{"compound": "ST12 germanium(001) slab", "system": "8.9 Å film, hydrogen-capped", "method": "HSE06@PBE", "electron affinity χ [eV]": 3.58}
{"compound": "Al2 Ga1(001) slab", "space_group": "Immm, no. 71", "system": "17.4 Å film", "method": "PBE", "mean distance to the closest neighbouring atom [angstrom]": 2.848, "film thickness (nucleus to nucleus) [angstrom]": 15.73, "smallest interatomic separation [angstrom]": 2.832}
{"compound": "Cu2SO4 (dicopper sulfate)", "space_group": "Fddd, no. 70", "system": "nanosheet, 2 layers", "method": "PBE0+D3(BJ)-ATM", "IP [eV]": 6.47}
{"compound": "RuTi", "system": "(110) film, about 9 Å thick, with Rh for the outermost Ru", "method": "LDA", "N(E) within ~0.2 eV of EF [states/eV per atom]": 0.645}
{"compound": "Ge2 Pt1 Ti1", "space_group": "Pmn21, no. 31", "method": "PBE", "N(E) within ~0.2 eV of EF [states/eV per atom]": 0.408}
{"compound": "NiAs-type CrSb", "space_group": "P63/mmc", "system": "(10-10) surface, 7.0 Å film", "method": "PBE", "magnetization M [μ_B/atom]": 1.51}
{"compound": "ZrNi4Sn", "space_group": "F-43m", "system": "Ga substituting for Sn, 1 in 4", "method": "PET-OMat-S (machine-learned potential)", "substitutional energy [eV]": -0.28}
{"compound": "Pb5 S2 Se3(110) slab", "space_group": "C2/m, no. 12", "system": "4.1 Å film", "method": "LDA", "IP [eV]": 4.63}
{"compound": "1T-hafnium(IV) selenide", "system": "nanosheet, 1 layer", "method": "LDA", "IP [eV]": 5.73}
{"compound": "As2 Fe8 Pb1 Sb1", "space_group": "I4mm, no. 107", "method": "PBE", "remark": "doubtful: it includes the strain energy of another functional's geometry", "ΔEf [eV/atom]": 0.16}
{"compound": "Fe3 Ni2", "system": "(001) thin film, about 13 Å thick ({100} on the underlying tetragonal axes), with Co for the outermost Ni", "method": "PBEsol", "N(E) within ~0.2 eV of EF [states/eV per atom]": 1.073, "spin polarization P close to the Fermi level [%]": -49.82, "largest single-site spin moment (m_max) [μ_B]": 2.541}
{"compound": "TiCrC2", "space_group": "R-3m", "method": "PBEsol", "N(E) within ~0.2 eV of EF [states/eV per atom]": 0.472, "mean Fermi velocity ⟨vF⟩ [10⁵ m/s]": 2.913}
{"compound": "Ge1 Pt2 Si1(100) slab", "space_group": "Pmn21, no. 31", "system": "3.7 Å film", "method": "LDA", "N(E) within ~0.2 eV of EF [states/eV per atom]": 0.540}
{"compound": "Pt1 Se6 Sn1 Ti1", "space_group": "Cm, no. 8", "method": "PBE+D3(BJ)", "average interlayer spacing [angstrom]": 5.764}
{"compound": "Ni3Te2", "space_group": "P21/m", "system": "(001) surface, 15.2 Å film", "method": "r2SCAN", "surface formation energy [J/m²]": 0.70}
{"compound": "Ag1 Sb3 Ta2", "space_group": "P-4m2, no. 115", "system": "neutral missing antimony atom (5-fold site), 24-atom cell", "method": "PBE", "N(E) within ~0.4 eV of EF [states/eV per atom]": 0.594}
{"compound": "MgCdTe2", "space_group": "I-42d", "system": "(110) surface, 11.4 Å film", "method": "PBE0@PBE", "theoretical minimum direct energy gap [eV]": 3.328}
{"compound": "In3 Sn1(010) slab", "space_group": "Cm, no. 8", "system": "8.3 Å film", "method": "PBE", "workfunction [eV]": 4.07}
{"compound": "Co1 Ga2(001) slab", "space_group": "P4/mmm, no. 123", "system": "17.1 Å film", "method": "PBE", "surface formation energy [J/m²]": 1.10}
{"compound": "Mo3 W2(010) slab", "space_group": "Fmmm, no. 69", "system": "6.7 Å film", "method": "PBEsol", "surface formation energy [J/m²]": 3.39}
{"compound": "Bi1 Li2 O6 Sb1", "space_group": "R3, no. 146", "method": "SevenNet-l3i5 (machine-learned potential)", "average volume per atom [Å^3/atom]": 12.4}
{"compound": "C1 Mo2 N4 Si1 Ta4", "space_group": "Imm2, no. 44", "method": "PET-OMat-S (machine-learned potential)", "max. Γ phonon freq. (computed cell) [1/cm]": 641.7}
{"compound": "Al5 As1 N2 P2(11-20) slab", "space_group": "R3m, no. 160", "system": "5.4 Å film", "method": "SevenNet-0 (machine-learned potential)", "surface formation energy [J/m²]": 0.54}
{"compound": "Ta2W3Mo2", "space_group": "Fmm2", "system": "Nb substituting for W (next to 4 Mo and 4 W), 8.33% Nb", "method": "r2SCAN", "N(E) within ~0.4 eV of EF [states/eV per atom]": 0.504}
{"compound": "HfZrC", "space_group": "Pmn21", "system": "(100) surface, 5.0 Å film", "method": "PET-OMat-S (machine-learned potential)", "surface formation energy [J/m²]": 2.34}
{"compound": "Al2 Ga1 N3", "space_group": "Cmc21, no. 36", "method": "MACE-MPA-0 (machine-learned potential)", "average volume per atom [Å^3/atom]": 11.0}
{"compound": "LuGa3", "space_group": "Pm-3m", "system": "(111) surface, 12.2 Å film", "method": "PBEsol", "N(E) within ~0.2 eV of EF [states/eV per atom]": 0.405}
{"compound": "cubic vacancy-ordered double perovskite rubidium hexaiodostannate(IV)", "method": "PBEsol+D3(BJ)", "ΔEf [eV/atom]": -1.56}
{"compound": "bcc elemental iron(111) slab", "system": "10.6 Å film", "method": "MACE-MPA-0 (machine-learned potential)", "surface formation energy [J/m²]": 2.70, "measured": "Fe (Im-3m): mean surface energy 1.95 J/m²"}
{"compound": "Ge1 Si1 W1", "space_group": "Cm, no. 8", "method": "PBEsol", "length of lattice vector a [angstrom]": 12.21, "unit-cell edge length b [angstrom]": 4.609, "c lattice constant [angstrom]": 4.617, "crystal density [g/cm3]": 11.12, "mean distance to the closest neighbouring atom [angstrom]": 2.617, "interaxial angle β in the conventional cell [deg]": 101.0}
{"compound": "beta-disodium disulfide(11-20) slab", "space_group": "P63/mmc, no. 194", "system": "11.3 Å film", "method": "HSE06@PBE", "electron affinity χ [eV]": 2.60}
{"compound": "C2 Nb1 Ta1", "space_group": "Pmm2, no. 25", "system": "neutral missing niobium atom, 32-atom cell, from the pure elements", "method": "SevenNet-0 (machine-learned potential)", "energy of formation [eV]": 3.33}